Calculated properties

Calculations on Mn₂NiPd₃Ge₃ in Amm2, No. 38 with r2SCAN (remark: doubtful: it includes the strain energy of another functional's geometry) yield an enthalpy of mixing ΔH_mix from the P-62m end members MnPdGe and NiPdGe of 23.50 meV atom⁻¹.